crystal; system; functional; remark; formation energy (against CH4(g), H2O(g) and H2(g)) [eV]
CHOH adsorbed on Ru(10-15) precovered with 1.8 (EtCp) per nm²; 1.69 nm² cell; r2SCAN+rVV10//rev-vdW-DF2; the same calculation in rev-vdW-DF2 missed its lab check on clean surfaces; 0.89